First-principles data

Pb2Lu2O7 in Fd-3m, #227
functional: DFT (r2SCAN)
calculated band gap: 1.4 eV

RbNa7Co2O6 in C2/m
functional: DFT (r2SCAN)
density ρ: 3.08 g/cm³
decomposition energy ΔE_d (compound minus competing phases): -4 meV per atom
cohesive energy per atom: 3.56 eV per atom

AlSn2PO6 in P-31c, #163
functional: hybrid DFT (HSE06)
calculated band gap: 2.1 eV

BaLa2Ti2O7 in I4/mmm
functional: DFT (r2SCAN)
formation energy from the elements: -3.4 eV per atom

Ca2EuCoO5 in P4mm, #99
functional: DFT (r2SCAN)
site magnetic moment (max.): 6.16 μ_B
saturation magnetisation μ_0M_s: 0.63 T
absolute value of the spin polarization at E_F: 100 %
energy gain of the FM state over the most stable alternative spin configuration: 0.0 meV per magnetic atom

LaMnSbO6 in P312
functional: r2SCAN+U
calculated direct band gap: 3.07 eV

Rb2TiSe3 in Cmcm, #63
functional: an optimally tuned hybrid (PBE-based, with a spin-orbit correction)
calculated direct–fundamental bandgap difference (optimally tuned hybrid functional): 0.00 eV

AgNiF4 in P21/c
functional: a test of r2SCAN+rVV10's magnetic order (no splitting calculated)
HSE06-calculated average altermagnetic (AM) splitting of opposite-spin bands: 0.000 eV

BeMnO2 in I-42d, #122
functional: PBE+U
cell volume per atom: 10 Å3/atom

CsPbBr3 (cesium lead bromide) in R-3m, #166
functional: HSEsol
calculated direct band gap: 4.35 eV
density ρ: 4.68 g/cm³
decomposition energy ΔE_d (compound minus competing phases): 54 meV per atom
lab value: CsPbBr3 (orthorhombic, Pnma): density 4.87 g/cm³ (300 K)

SiNH in Pmn21
functional: DFT (r2SCAN)
calculated band gap: 5.4 eV

CuAuIBr in Cmme, #67
functional: r2SCAN+D3
density ρ: 7.27 g/cm³
decomposition energy ΔE_d (compound minus competing phases): 62 meV per atom